Computed values

When a statistically disordered mixed crystal of Nb1.5V0.5O5 in C2/c, no. 15 is calculated with DFT-r2SCAN, the formation energy per atom is -2.76 eV per atom. We ran r2SCAN+U on a statistically disordered mixed crystal of Mg0.75Zn0.25V2O4 in I41/a, no. 88 and found that its formation energy per atom is -2.61 eV per atom. We ran DFT-r2SCAN on Ca3Ag3Al in C2/m, no. 12 and found that its formation energy per atom is -0.29 eV per atom. We ran DFT-r2SCAN on GdCuO2 in P63/mmc and found that its formation energy per atom is -2.50 eV per atom. We ran DFT-r2SCAN on CoAsS in Pmn21, no. 31 and found that its formation energy per atom is -0.48 eV per atom. We ran r2SCAN+rVV10 on AmS2Br2 in C2/m and found that its formation energy per atom is -1.24 eV per atom. We ran r2SCAN+rVV10 on rock-salt SrSe in Fm-3m and found that its formation energy per atom is -2.39 eV per atom. Experiment gives SrSe (Fm-3m) a formation enthalpy of -385.8 kJ/mol (298 K). When Sr7CaN3 in P3m1, no. 156 is calculated with r2SCAN+rVV10, the formation energy per atom is -0.58 eV per atom.